| Compound | Space group | Method | Elastic shear modulus [GPa] | Young's modulus E [GPa] |
|---|---|---|---|---|
| Sc2ZrOs2Cd | P4/mmm | DFT-r2SCAN | 67 | 170 |